{"compound": "gas-phase dissociative ionization e⁻ + GeMe(OMe) → Ge(OMe) + CH3⁺ + 2 e⁻", "method": "CCSD(T)//ωB97X-D3(BJ)", "remark": "not checked against measurements", "thermochemical threshold Eth(0 K) [eV]": 12.61}
{"compound": "gas-phase dissociative electron attachment e⁻ + ZrCl2(OiPr) → ZrCl(OiPr) + Cl⁻", "method": "PBE0-D3(BJ)//ωB97X-D3(BJ)", "remark": "not checked against measurements; a ground state's spin is unsure", "thermochemical threshold Eth(0 K) [eV]": 1.82}
{"compound": "gas-phase ion-pair formation e⁻ + AlMe2(SMe) → AlMe(SMe)⁺ + CH3⁻ + e⁻", "method": "PBE0-D3(BJ)//ωB97X-D3(BJ)", "remark": "not checked against measurements", "thermochemical threshold Eth(0 K) [eV]": 9.97}
{"compound": "the gas-phase ion-pair formation e⁻ + BMe(OEt) → B(OEt)⁺ + CH3⁻ + e⁻", "method": "PBE0-D3(BJ)//ωB97X-D3(BJ)", "remark": "not checked against measurements", "thermochemical threshold Eth(0 K) [eV]": 11.28}
{"compound": "the gas-phase dissociative ionization e⁻ + GaH(OMe) → Ga(OMe)⁺ + H + 2 e⁻", "method": "B2GP-PLYP-D3(BJ)//ωB97X-D3(BJ)", "remark": "not checked against measurements", "thermochemical threshold Eth(0 K) [eV]": 10.05}
{"compound": "gas-phase dissociative ionization e⁻ + Mo(CO)2(CNMe) → Mo(CO)(CNMe) + CO⁺ + 2 e⁻", "system": "CNMe: methyl isocyanide", "method": "CCSD(T)//ωB97X-D3(BJ)", "remark": "not checked against measurements; some of this molecule's thresholds have a large triples correction; a ground state's spin is unsure", "thermochemical threshold Eth(0 K) [eV]": 16.50}
{"compound": "the gas-phase dissociative ionization e⁻ + IrHCl3 → IrCl3⁺ + H + 2 e⁻", "method": "CCSD(T)//ωB97X-D3(BJ)", "remark": "not checked against measurements; a ground state's spin is unsure", "thermochemical threshold Eth(0 K) [eV]": 12.08}
{"compound": "gas-phase dissociative ionization e⁻ + HfCl4(py) → HfCl4⁺ + pyridine + 2 e⁻", "system": "py: pyridine", "method": "r²SCAN-D4//ωB97X-D3(BJ)", "remark": "not checked against measurements", "thermochemical threshold Eth(0 K) [eV]": 12.17}